DFT-LDA gives LiAuO$_{2}$ (C2/m, #12) (remark: doubtful: it includes the strain energy of another functional's geometry) a formation energy per atom of -1.1 eV per atom.

DFT-LDA predicts that In$_{2}$PbCl$_{6}$ (R3, #146) (remark: doubtful: it includes the strain energy of another functional's geometry) has a formation energy per atom of -1.2 eV per atom.